First-principles data

In2Al2AsP2Sb (Pm)
functional: GGA-PBE
remark: doubtful: it includes the strain energy of another functional's geometry
E_mix (ref. In2Al2P3Sb and In2Al2As3Sb, both Amm2): 5.062 meV/atom